DFT results

HSE06 gives InGaAl2P3As in Ima2 (remark: doubtful: it includes the strain energy of another functional's geometry) an energy of mixing from Ga2Al2P3As and In2Al2P3As in the Amm2 structure of 7.343 meV/atom.